1. AcPtSb (P6$_3$/mmc): HSE calculated E$_{gap}$ 0.0 eV
2. NaAu$_2$In (P6$_3$/mmc): r²SCAN formation energy per atom -0.3 eV atom⁻¹